Calculated properties

According to DFT (r2SCAN), the ZrPdAs (010) surface [#59] has a work function of 4.31 eV.

At the DFT (r2SCAN) level, the Tm<sub>4</sub>Ir<sub>7</sub>Ge<sub>6</sub> (321) surface [#229] shows a γ<sub>surf</sub> of 1.97 J/m^2.

At the DFT (r2SCAN) level, the (10-10) surface of Hf5CuPb3 [P63/mcm] (remark: on (10−10), next to Hf) shows a r2SCAN energy of H<sub>2</sub>O fragments coadsorbed on neighboring sites of -2.00 eV.

According to r2SCAN+U, Cu<sub>23</sub>MgO<sub>24</sub> [#2] has an incompressibility of 107 GPa.

According to HSEsol, Ag<sub>16</sub>Be<sub>8</sub>Si<sub>8</sub>Te<sub>31</sub>Se [#1] has a calculated VBM–CBM gap of 1.71 eV.

According to DFT (r2SCAN), the (110) surface of FeAl3 [P42/mnm] (no spin) (remark: may be polar) has a γ<sub>surf</sub> of 2.03 J/m^2.

According to DFT (r2SCAN), the (31-1) surface of CsSmW2O8 [C2/c] has a γ<sub>surf</sub> of 0.66 J/m^2.

At the r2SCAN+rVV10 level, the CoNbO<sub>4</sub> (100) surface [#109] shows a semilocal IP of 7.11 eV and an electron affinity at the semilocal level of 5.75 eV.

According to r2SCAN+U, BaNi<sub>2</sub>F<sub>6</sub> [#162] has a calculated VBM–CBM gap of 5.08 eV.

According to DFT (r2SCAN), FeCoSi [#164] has a mean atomic volume of 10.7 Å3/atom.

According to hybrid DFT (HSE06), LiSmS<sub>2</sub> [#166] (remark: 4f levels left out) has a calculated smallest valence-to-conduction band separation at the same k-point of 3.66 eV and a calculated energy gap including spin-orbit interaction of 2.67 eV.

At the DFT (r2SCAN) level, the HfCuSi (210) surface [#62] shows a work function of 4.33 eV.

According to RPBE, the Cd<sub>2</sub>SiAs<sub>4</sub> (001) surface [#62] (remark: on (001), C next to Cd, O to As) has an E<sub>a</sub>(CO<sub>2</sub>(g) dissociative adsorption, RPBE) of 2.228 eV and a RPBE transition-state energy for CO<sub>2</sub> dissociation of 2.23 eV.

According to r2SCAN+rVV10, Tl<sub>2</sub>HgSiSe<sub>4</sub> [#121] has an electron effective mass in the lightest direction of 0.34 m_0, a largest principal value of the conduction-band effective mass tensor of 0.69 m_0, an energy separation to the next conduction band at the CBM of 1.39 eV, a closest approach in energy of the next band to the lowest conduction band in the vicinity of the CBM of 1.16 eV, a magnitude of the exchange splitting of the conduction band edge of 0.00 eV and a smallest principal effective mass of holes of 0.53 m_0.

At the DFT (r2SCAN) level, Y<sub>3</sub>GeN<sub>2</sub> [#12] shows a mean atomic volume of 17.8 Å3/atom.

At the r2SCAN+rVV10 level, Hg<sub>8</sub>Cd<sub>3</sub>MoTe<sub>12</sub> [#1] shows a mean atomic volume of 34.4 Å3/atom.